melt-quenched amorphous InGaZnO4 (quench rate 270 K/ps), O atom (bonded to 3 Ga; to 3 Ga and 1 Zn without the defect; 3.71 Å from the defect) at an O vacancy holding two H (charge +2; as one H on metal and a hydroxyl; the missing O was bonded to 2 Ga and 1 Zn; nearest metals Ga at 1.8 Å, Zn at 1.9 Å, Ga at 2.4 Å, In at 2.8 Å and Zn at 3.6 Å) by LAK on r2SCAN geometries (remark: such values missed their lab check; a learned potential made the glass; includes a lasting rearrangement of the glass; the sign means little, as η is near 1) → quadrupole coupling C_Q of ¹⁷O -4.06 MHz